First-principles data

[optPBE-vdW] Nb6MoCr [I4/mmm], (100) surface, 9.0 Å film: density of states within about 0.2 eV of the Fermi energy = 1.119 states/eV per atom
[DFT-r2SCAN] Ag3Au4Pd, thin film exposing the (100) face, about 10 Å thick ({110} on the underlying tetragonal axes), with Cd for the outermost Ag (remark: doubtful): density of states within about 0.2 eV of the Fermi energy = 0.277 states/eV per atom
[DFT (LDA)] Al2Cr [I4_1/amd], (001) slab, 5.8 Å film: density of states within about 0.2 eV of the Fermi energy = 0.673 states/eV per atom, degree of spin polarisation around E_F = -16.20 %, largest atomic spin magnetic moment = 3.352 μ_B
[HSE12s] Hf6GaBi2 [P-62m], (10-10) surface, 6.6 Å film: density of states within about 0.2 eV of the Fermi energy = 0.702 states/eV per atom
[DFT-PBEsol] Al4NiSc2Ge2 [I4/mmm], (101) slab, 7.8 Å film (remark: doubtful): density of states within about 0.2 eV of the Fermi energy = 0.483 states/eV per atom
[DFT-PBEsol] ZnIrScY, thin film exposing the (110) face, about 10 Å thick: density of states within about 0.2 eV of the Fermi energy = 0.806 states/eV per atom
[DFT-HSE06] Zn5Zr4Hf [P4/mmm], (110) slab, 7.0 Å film: density of states within about 0.2 eV of the Fermi energy = 0.648 states/eV per atom
[DFT (LDA)] GaRh2BaAs [I4mm], (100) slab, 8.4 Å film: density of states within about 0.2 eV of the Fermi energy = 0.578 states/eV per atom
[DFT-PBEsol] SnPd2BaSb [P2_1/m], (010) slab, 7.0 Å film: density of states within about 0.2 eV of the Fermi energy = 0.643 states/eV per atom
[DFT-PBEsol] Zr2Co2Sn [Cmmm], (110) surface, 11.2 Å film: density of states within about 0.2 eV of the Fermi energy = 1.028 states/eV per atom
[DFT-r2SCAN] RhNb, thin film exposing the (001) face, about 11 Å thick: density of states within about 0.2 eV of the Fermi energy = 0.702 states/eV per atom
[DFT-r2SCAN] AlZn2Pt5 [Pbam], (100) slab, 13.5 Å film: density of states within about 0.2 eV of the Fermi energy = 0.444 states/eV per atom
[N12] TiNb3Hf2C6 [C2/m], (110) slab, 9.0 Å film: density of states within about 0.2 eV of the Fermi energy = 0.281 states/eV per atom
[vdW-DF-cx] Pd7Pt2 [P-62m]: density of states within about 0.2 eV of the Fermi energy = 2.074 states/eV per atom
[DFT-PBEsol] HfY5P6 [C2/m], (010) slab, 5.9 Å film: density of states within about 0.2 eV of the Fermi energy = 0.401 states/eV per atom
[DFT-HSE06] CaRhIrSn2 [P4/nmm]: density of states within about 0.2 eV of the Fermi energy = 0.340 states/eV per atom